First-principles data

Q: What does PBE0-D3(BJ)//ωB97X-D3(BJ) give for gaseous SnI3 (name: tin triiodide) (remark: not checked against measurements; probably a little low, as the bonds to iodine come out too short)?
A: The vertical electron affinity is 3.07 eV and the anion vertical detachment energy is 3.92 eV.

Task: estimate the ωB97M-V//ωB97X-D3(BJ) result for gaseous Cl2 (name: chlorine) (remark: not checked against measurements).
Answer: vertical electron affinity 0.64 eV

Task: estimate the r²SCAN-D4//ωB97X-D3(BJ) result for gaseous CrI (name: chromium monoiodide) (remark: not checked against measurements; probably a little low, as the bonds to iodine come out too short).
Answer: vertical electron affinity 1.32 eV

Q: What does CCSD(T)//ωB97X-D3(BJ) give for gaseous Si(O)HBr (name: bromohydridooxosilicon) (remark: not checked against measurements)?
A: The vertical electron affinity is 0.17 eV, the adiabatic electron affinity is 1.37 eV and the anion vertical detachment energy is 2.41 eV.

Task: estimate the r²SCAN-D4//ωB97X-D3(BJ) result for gaseous HfBr (name: hafnium monobromide) (remark: not checked against measurements).
Answer: vertical electron affinity 0.72 eV, adiabatic electron affinity 0.79 eV and anion vertical detachment energy 0.92 eV

Q: What does ωB97M-V//ωB97X-D3(BJ) give for gaseous AsN (name: arsenic mononitride) (remark: not checked against measurements)?
A: The vertical electron affinity is 0.30 eV, the adiabatic electron affinity is 0.43 eV and the anion vertical detachment energy is 0.55 eV.

Task: estimate the r²SCAN-D4//ωB97X-D3(BJ) result for gaseous NiF3 (name: nickel trifluoride) (remark: not checked against measurements).
Answer: vertical electron affinity 3.63 eV, adiabatic electron affinity 4.06 eV and anion vertical detachment energy 4.52 eV

Task: estimate the PBE0-D3(BJ)//ωB97X-D3(BJ) result for gaseous AgF2 (name: silver difluoride) (remark: not checked against measurements).
Answer: vertical electron affinity 4.11 eV, adiabatic electron affinity 4.31 eV and anion vertical detachment energy 4.60 eV

Task: estimate the B2GP-PLYP-D3(BJ)//ωB97X-D3(BJ) result for gaseous ZrHF (name: fluorohydridozirconium) (remark: not checked against measurements; spin-contaminated).
Answer: vertical electron affinity 0.69 eV, adiabatic electron affinity 0.74 eV and anion vertical detachment energy 0.76 eV

Task: estimate the ωB97M-V//ωB97X-D3(BJ) result for gaseous FeH(CO)2 (name: dicarbonylhydridoiron) (remark: not checked against measurements; a ground state's spin is unsure; spin-contaminated).
Answer: vertical electron affinity 1.04 eV

Q: What does ωB97M-V//ωB97X-D3(BJ) give for gaseous LaCp2 (name: bis(cyclopentadienyl)lanthanum) (remark: not checked against measurements; spin-contaminated)?
A: The vertical electron affinity is 0.26 eV.

Task: estimate the CCSD(T)//ωB97X-D3(BJ) result for gaseous NiS (name: nickel monosulfide) (remark: not checked against measurements; spin-contaminated; not a one-electron transition, so may not be a spectrum's first strong band).
Answer: vertical electron affinity 1.68 eV

Q: What does B2GP-PLYP-D3(BJ)//ωB97X-D3(BJ) give for gaseous MnCp (name: (cyclopentadienyl)manganese) (remark: not checked against measurements)?
A: The vertical electron affinity is 0.42 eV, the adiabatic electron affinity is 0.76 eV and the anion vertical detachment energy is 1.21 eV.

Q: What does ωB97M-V//ωB97X-D3(BJ) give for gaseous W(CO)5(OH2) (name: aquapentacarbonyltungsten) (remark: not checked against measurements)?
A: The vertical electron affinity is 0.83 eV, the adiabatic electron affinity (the anion is in loosely held pieces) is 1.45 eV and the anion vertical detachment energy (the anion is in loosely held pieces) is 2.63 eV.

Q: What does B2GP-PLYP-D3(BJ)//ωB97X-D3(BJ) give for gaseous RuO2I2 (name: diiododioxoruthenium) (remark: not checked against measurements; probably a little low, as the bonds to iodine come out too short)?
A: The vertical electron affinity is 2.24 eV and the anion vertical detachment energy is 2.63 eV.

Task: estimate the CCSD(T)//ωB97X-D3(BJ) result for gaseous AgBr (name: silver monobromide) (remark: not checked against measurements).
Answer: vertical electron affinity 1.49 eV, adiabatic electron affinity 1.58 eV and anion vertical detachment energy 1.70 eV

Task: estimate the PBE0-D3(BJ)//ωB97X-D3(BJ) result for gaseous VI3 (name: vanadium triiodide) (remark: not checked against measurements; probably a little low, as the bonds to iodine come out too short).
Answer: vertical electron affinity 2.92 eV and anion vertical detachment energy 3.61 eV

Task: estimate the r²SCAN-D4//ωB97X-D3(BJ) result for gaseous CuBr (name: copper monobromide) (remark: not checked against measurements).
Answer: vertical electron affinity 1.56 eV, adiabatic electron affinity 1.58 eV and anion vertical detachment energy 1.75 eV

Q: What does ωB97M-V//ωB97X-D3(BJ) give for gaseous Mn(MeCp)(CO) (name: carbonyl(methylcyclopentadienyl)manganese) (remark: not checked against measurements; spin-contaminated)?
A: The vertical electron affinity is 0.29 eV, the adiabatic electron affinity is 0.49 eV and the anion vertical detachment energy is 0.80 eV.

Task: estimate the r²SCAN-D4//ωB97X-D3(BJ) result for gaseous SnOI (name: iodooxotin) (remark: not checked against measurements; probably a little low, as the bonds to iodine come out too short).
Answer: vertical electron affinity 2.77 eV and anion vertical detachment energy 3.33 eV

Q: What does CCSD(T)//ωB97X-D3(BJ) give for gaseous CoF2 (name: cobalt difluoride) (remark: not checked against measurements; spin-contaminated)?
A: The vertical electron affinity is 1.89 eV, the adiabatic electron affinity is 1.89 eV and the anion vertical detachment energy is 2.03 eV.

Q: What does r²SCAN-D4//ωB97X-D3(BJ) give for gaseous PdF4 (name: palladium tetrafluoride) (remark: not checked against measurements)?
A: The vertical electron affinity is 4.93 eV, the adiabatic electron affinity is 5.48 eV and the anion vertical detachment energy is 5.42 eV.

Task: estimate the B2GP-PLYP-D3(BJ)//ωB97X-D3(BJ) result for gaseous RhI(CO)2 (name: dicarbonyliodorhodium) (remark: not checked against measurements; probably a little low, as the bonds to iodine come out too short).
Answer: vertical electron affinity 2.04 eV and anion vertical detachment energy 3.00 eV

Task: estimate the PBE0-D3(BJ)//ωB97X-D3(BJ) result for gaseous SnFI (name: fluoroiodotin) (remark: not checked against measurements; probably a little low, as the bonds to iodine come out too short).
Answer: vertical electron affinity 1.34 eV and anion vertical detachment energy 1.63 eV